Calculated properties

crystal; space group; theory; remark; result
AuPd6Cr2; Fmmm; r2SCAN; -; "single-crystal elastic constant C11 205 GPa; single-crystal elastic constant C12 150 GPa; single-crystal elastic constant C13 134 GPa; single-crystal elastic constant C22 211 GPa; single-crystal elastic constant C23 143 GPa; single-crystal elastic constant C33 211 GPa"
CoMnCaAs2; Cm; r2SCAN; -; single-crystal elastic constant C46 -2.4 GPa
Zn3Rb2O4; C2/c; r2SCAN; -; single-crystal elastic constant C46 8.7 GPa
Cs5AsP4S12; P42/m; r2SCAN+rVV10; -; "single-crystal elastic constant C11 19.6 GPa; single-crystal elastic constant C12 10.3 GPa; single-crystal elastic constant C13 8.7 GPa; single-crystal elastic constant C33 34.3 GPa; single-crystal elastic constant C44 9.0 GPa; single-crystal elastic constant C66 9.5 GPa"
ZnCuSr2; R3m; r2SCAN+rVV10; -; "single-crystal elastic constant C11 49.6 GPa; single-crystal elastic constant C12 21.5 GPa; single-crystal elastic constant C13 11.6 GPa; single-crystal elastic constant C33 28.0 GPa; single-crystal elastic constant C44 6.3 GPa; single-crystal elastic constant C14 2.7 GPa"
Sr2CoWO6; P-1; r2SCAN+U; -; "single-crystal elastic constant C24 -17.4 GPa; single-crystal elastic constant C25 -9.3 GPa; single-crystal elastic constant C26 12.2 GPa; single-crystal elastic constant C34 11.0 GPa; single-crystal elastic constant C35 2.0 GPa; single-crystal elastic constant C36 -2.4 GPa"
MgGa6Al5; C2/m; r2SCAN; -; "single-crystal elastic constant C44 17.3 GPa; single-crystal elastic constant C55 18.2 GPa; single-crystal elastic constant C66 12.2 GPa; single-crystal elastic constant C15 -3.6 GPa; single-crystal elastic constant C25 1.9 GPa; single-crystal elastic constant C35 -1.4 GPa"
potassium calcium bromide; Pnma; r2SCAN+rVV10; -; "single-crystal elastic constant C44 7.4 GPa; single-crystal elastic constant C55 13.4 GPa; single-crystal elastic constant C66 11.9 GPa"
PtCuLa2O6; P2_1/c; r2SCAN; elastically unstable; single-crystal elastic constant C46 -5.2 GPa
HgC4N3H5Cl2; P2_1/m; r2SCAN+rVV10; -; single-crystal elastic constant C46 -3.3 GPa
BiLaSe; I4/mmm; r2SCAN+rVV10; -; "single-crystal elastic constant C11 126 GPa; single-crystal elastic constant C12 61.2 GPa; single-crystal elastic constant C13 23.8 GPa; single-crystal elastic constant C33 117 GPa; single-crystal elastic constant C44 28.7 GPa; single-crystal elastic constant C66 65.9 GPa"
ZnCoAl4O8; F-43m; r2SCAN+U; -; "single-crystal elastic constant C11 299 GPa; single-crystal elastic constant C12 168 GPa; single-crystal elastic constant C44 144 GPa"